Computed values

In3BP4 in Pmm2 by PET-OMAD-S (machine-learned potential) -> enthalpy of formation -0.07 eV per atom
Mg2Hg2Pb3GeAs8 in C2 by GAM -> enthalpy of formation 0.15 eV per atom
orthorhombic AuLa in Pnma by SCAN (remark: doubtful: it includes the strain energy of another functional's geometry) -> enthalpy of formation -1.06 eV per atom
monoclinic Pb4S3Se in P21/m by N12 (remark: doubtful: it includes the strain energy of another functional's geometry) -> enthalpy of formation -0.44 eV per atom
orthorhombic GaIn3S8Sr2 in P222 by r2SCAN meta-GGA -> enthalpy of formation -1.26 eV per atom
AuCu4Zn4 in I4/mmm by optB88-vdW (remark: doubtful: it includes the strain energy of another functional's geometry) -> enthalpy of formation -0.07 eV per atom
Ti2PdGe2 in P4/mbm by HSE06 hybrid DFT -> enthalpy of formation -0.69 eV per atom
monoclinic Mg3S2Se in Pm by MS1 -> enthalpy of formation -1.50 eV per atom
Ti5Pt in Cmmm by r2SCAN meta-GGA -> enthalpy of formation -0.38 eV per atom
monoclinic Co2Ni3 in C2/m by r2SCAN+rVV10 -> enthalpy of formation -0.01 eV per atom
Ba2Pd6SiAs in R-3m by GGA-PBEsol -> enthalpy of formation -0.68 eV per atom
tetragonal Ge8Hf2Pd4TiZr in I4mm by SevenNet-0 (machine-learned potential) -> enthalpy of formation -0.60 eV per atom